Simulation summary

orthorhombic CsLuFeO$_{3}$ [Cmcm, #63] by r2SCAN+U → average Bader volume per Cs atom 33.9 Å³, average Bader volume per Lu atom 12.3 Å³, average Bader volume per Fe atom 10.9 Å³, average Bader volume per O atom 16.5 Å³
tetragonal LaAu$_{2}$Sn$_{2}$ [P4/nmm, #129] by r2SCAN meta-GGA → average Bader volume per La atom 24.6 Å³, average Bader volume per Au atom 26.3 Å³, average Bader volume per Sn atom 22.7 Å³